First-principles data

Within r2SCAN ΔSCF on r2SCAN+rVV10 geometries, a surface Co atom (bonded to 7 Si, and to Ni of the adsorbate; 0.5 Å below the adsorbate-free surface's top heavy atom) beside intact adsorbed NiCp2 on CoSi2(111) without adsorbates, its outer trilayer consisting of one Co plane between two Si planes (0.91 nm⁻² coverage) (remark: its lab check passed, but had no case like this; partly dissociated, with a bond stretched by over 18%) is found to have a XPS chemical shift of Co 2p3/2 from the substrate component of -0.26 eV, an initial-state contribution to the Co 2p3/2 core-level shift relative to the substrate peak of -0.10 eV and a core-hole screening contribution to the Co 2p3/2 BE shift relative to the substrate signal of -0.16 eV. An O atom (bonded to 2 Ga and 1 Zn; 2.64 Å from the defect) at an O vacancy with one H 3.7 Å away (charge -1; as H on metal; the missing O was bonded to 1 Ga and 3 Zn; the metals nearest to the vacant site are Ga at 1.3 Å, Ga at 1.7 Å, Zn at 2.3 Å, Zn at 3.3 Å and Zn at 3.4 Å) in amorphous In-Ga-Zn-O (In:Ga:Zn = 1:3:6) was studied in LAK on r2SCAN geometries (remark: such values missed their lab check; a learned potential made the glass; metals trap two of the electrons, and in HSE06 such forms are almost never as stable as charge +1), where its ¹⁷O quadrupole coupling constant (C_Q) equals 5.43 MHz. Rh at the In position (Rh_In) in zinc-blende InP (F-43m) (total spin moment of 2 μB in the 0 charge state and 3 μB in the -1 charge state) was studied in DD-r2SCAN (remark: the spin is unsure; such values missed their lab check), where its full width at half maximum of the emission band at 0 K for electron capture at charge 0 equals 0.14 eV and its free-to-bound emission linewidth at 0 K (hole capture in charge state -1) equals 0.13 eV. CH3I* → CH3* + I* on the Si-terminated Mo5Si3(110) surface was studied in harmonic transition-state theory on RPBE//rev-vdW-DF2, where its log10 k_fwd (s⁻¹) at 200 °C equals 5.4, its log10 k_fwd (s⁻¹) at 300 °C equals 6.7, its log10 k_fwd (s⁻¹) at 400 °C equals 7.7, its log10(k_rev/s⁻¹) at 300 °C, per site at unit coverages equals -5.3 and its log10 of the reaction probability per incident gas molecule at 300 °C equals -8.1. the first intermediate in the aqueous cleavage of the Si-H bond of Si(OSiH3)(SiH3)2-H (a cluster model of silicon's native oxide) by water (helped by H3PO4) (3 further explicit waters, etchant at 1 mol/L, associative path; at this point: adduct) was studied in ωB97M-V/SMD//B3LYP-D4, where its Wiberg bond order between the central Si and the leaving H equals 0.76, its IAO charge on the central Si atom equals 0.73 e and its intrinsic atomic orbital (IAO) charge of the departing hydrogen equals -0.26 e. Within r²SCAN, decohesion between adjacent (11-20) planes in Re (P6_3/mmc) (cleaved between atomic layers spaced 1.38 Å apart) (remark: in r2SCAN the structure is unstable, or nearly so, even before it's strained) is found to have an unrelaxed E_sep (opening δ = 1.4 Å) of 4.904 J/m2, an unrelaxed E_sep (opening δ = 1.9 Å) of 6.069 J/m2, an unrelaxed E_sep (opening δ = 2.6 Å) of 7.024 J/m2, an unrelaxed E_sep (opening δ = 3.6 Å) of 7.572 J/m2 and an unrelaxed W_sep at large separation of 7.764 J/m2. Within r2SCAN with half a core hole, an O atom (neighbours In at 2.04 Å (which has 5 O), In at 2.12 Å (6 O), In at 2.21 Å (6 O)) in amorphous indium-gallium oxide (3:1 In:Ga) (defect-free, melt-quenched sample 8, broadened by 1 eV, energy scale aligned to the experimental peak of ZnO) (remark: such values missed their lab check; a learned potential made the glass) is found to have an O K-edge absorption threshold (taken at a cross-section of 0.25 Mb) of 530.85 eV, an intensity-weighted mean energy of the O K-edge absorption (528–548 eV) of 538.45 eV, a X-ray absorption peak energy Ep (O K edge, 1st of 3 peaks) of 532.8 eV, an O K-edge XAS peak position (peak 2 of 3) of 537.7 eV and a hν at O K-edge XAS peak 3 of 3 of 545.2 eV. An In atom (bonded to 6 O; 3.41 Å from the defect) at an O vacancy with one H 2.7 Å away (charge -1; as H on metal; the missing O was bonded to 1 Ga and 2 Zn; the metals nearest to the vacant site are Ga at 1.4 Å, Zn at 1.8 Å, Ga at 2.9 Å, Zn at 3.4 Å and Ga at 3.7 Å) in low-density a-InGaZnO4 model with ρ = 5.53 g·cm⁻³ was studied in r²SCAN (remark: not checked against measurements; a learned potential made the glass; metals trap two of the electrons, and in HSE06 such forms are almost never as stable as charge +1; without the cell's charged background, about 0.2 eV higher per unit of positive charge; with the core hole its sign may differ), where its initial-state indium 1s core-electron binding energy minus its mean value in the film without defects equals -0.11 eV and its defect-induced initial-state shift in the In 1s binding energy of the same atom equals -0.41 eV.